Simulation summary

Compound, Symmetry, Case, Theory, Surface formation energy [J m-2]
Cs2BaCd2Se4, C2/m, "(010) surface, 8.9 Å film", DFT-HSE06, 0.40
AgCu2Al, Pmmn, "(100) surface, 6.4 Å film", DFT-PBEsol, 1.38
ordered GaP0.5Sb0.5, I-42d, "(1 1 0) surface, 8.2 Å film", PET-OMat-S (machine-learned potential), 0.55
Ti4TaRu5, P4/mmm, "(1 1 0) surface, 8.7 Å film", DFT-r2SCAN, 2.66